Computed values

Task: estimate the PET-OMat-S+D3(BJ) (machine-learned potential) result for In3P2Sb in P3m1.
Answer: V/N 28.5 Å3/atom

Task: estimate the MACE-MPA-0 (machine-learned potential) result for the (110) surface of PtNiSi2 in P4mm (6.9 Å film).
Answer: specific surface energy 0.90 J m-2